Calculated properties

With r²SCAN+rVV10, we obtain for an isolated W adatom at the A step of stepped Ru(0001) (square microfacet) (remark: the adatom is metastable, as it's lower once it enters or rearranges the surface; the slab's magnetism may be an artefact) an adsorption energy difference between the foot of the step and the terrace (step minus terrace, negative if the step is favored) of -1.293 eV.